DFT results

| compound | case | functional | remark | reaction energy (each species adsorbed separately) [eV] |
|---|---|---|---|---|
| H transfer from adsorbed H2O to adsorbed acac, giving Hacac* + OH*, on Ru(10-11) | Hacac: acetylacetone (enol), acac: acetylacetonate | r2SCAN+rVV10//rev-vdW-DF2 | not checked against measurements | 0.05 |